## GaN–amorphous Be0.7Hf0.3O1.3 interface
r2SCAN with hybrid band edges results
remark: a learned potential made the glass; this method failed a lab check: barrier for electrons
Ec(insulator) - Ec(semiconductor): 2.448 eV